Task: estimate the DFT-r2SCAN result for CrNi$_{6}$Zn (P4/mmm, no. 123).
Answer: 3d-projected local density of states at the Fermi level per eV per chromium atom 0.98, 3d-projected local density of states at the Fermi level per eV per nickel atom 0.97 and 3d-projected local density of states at the Fermi level per eV per zinc atom 0.008

Task: estimate the DFT-r2SCAN result for V$_{4}$GeC$_{2}$Sb (P$\bar{6}$m2, no. 187).
Answer: 3d-projected local density of states at the Fermi level per eV per vanadium atom 0.75, 4s-projected local density of states at the Fermi level per eV per germanium atom 0.017, 4p-projected local density of states at the Fermi level per eV per germanium atom 0.19, 2p-projected local density of states at the Fermi level per eV per carbon atom 0.058, 5s-projected local density of states at the Fermi level per eV per antimony atom 0.031 and 5p-projected local density of states at the Fermi level per eV per antimony atom 0.20

Task: estimate the DFT-r2SCAN result for Mg3Ag2Au4 (C2/c).
Answer: 4d-projected local density of states at the Fermi level per eV per silver atom 0.038 and 5d-projected local density of states at the Fermi level per eV per gold atom 0.054

Task: estimate the DFT-r2SCAN result for ScTi$_{2}$Fe$_{9}$ (R$\bar{3}$m, no. 166).
Answer: 3d-projected local density of states at the Fermi level per eV per scandium atom 0.22, 3d-projected local density of states at the Fermi level per eV per titanium atom 0.40 and 3d-projected local density of states at the Fermi level per eV per iron atom 0.30

Q: What does DFT-r2SCAN give for CoNiIr4 (Cmc21)?
A: The 3d-projected local density of states at the Fermi level per eV per cobalt atom is 1.13, the 3d-projected local density of states at the Fermi level per eV per nickel atom is 1.14 and the 5d-projected local density of states at the Fermi level per eV per iridium atom is 1.00.

Q: What does DFT-r2SCAN give for Mg$_{5}$Pd (Cmmm, no. 65)?
A: The 4d-projected local density of states at the Fermi level per eV per palladium atom is 0.090.

Q: What does DFT-r2SCAN give for Mg$_{4}$ZrPt$_{15}$ (P4/mmm, no. 123)?
A: The 4d-projected local density of states at the Fermi level per eV per zirconium atom is 0.31 and the 5d-projected local density of states at the Fermi level per eV per platinum atom is 0.85.

Task: estimate the DFT-r2SCAN result for Mn$_{3}$CuAl$_{4}$ (P4/mmm, no. 123).
Answer: 3d-projected local density of states at the Fermi level per eV per manganese atom 0.54, 3d-projected local density of states at the Fermi level per eV per copper atom 0.046 and 3p-projected local density of states at the Fermi level per eV per aluminum atom 0.16

Task: estimate the DFT-r2SCAN result for La2Ni4CuSb3 (P-4m2).
Answer: 5d-projected local density of states at the Fermi level per eV per lanthanum atom 0.55, 4f-projected local density of states at the Fermi level per eV per lanthanum atom 0.073, 3d-projected local density of states at the Fermi level per eV per nickel atom 0.50, 3d-projected local density of states at the Fermi level per eV per copper atom 0.093, 5s-projected local density of states at the Fermi level per eV per antimony atom 0.015 and 5p-projected local density of states at the Fermi level per eV per antimony atom 0.26

Task: estimate the DFT-r2SCAN result for ScZn$_{11}$Si (C2/m, no. 12).
Answer: 3d-projected local density of states at the Fermi level per eV per scandium atom 0.73, 3d-projected local density of states at the Fermi level per eV per zinc atom 0.007 and 3p-projected local density of states at the Fermi level per eV per silicon atom 0.19

Q: What does r2SCAN+rVV10 give for SrC18 (P-62m)?
A: The 4d-projected local density of states at the Fermi level per eV per strontium atom is 0.56 and the 2p-projected local density of states at the Fermi level per eV per carbon atom is 0.086.

Task: estimate the DFT-r2SCAN result for CaPd$_{2}$Sb$_{2}$ (P4/nmm, no. 129).
Answer: 3d-projected local density of states at the Fermi level per eV per calcium atom 0.28, 4d-projected local density of states at the Fermi level per eV per palladium atom 0.28, 5s-projected local density of states at the Fermi level per eV per antimony atom 0.056 and 5p-projected local density of states at the Fermi level per eV per antimony atom 0.47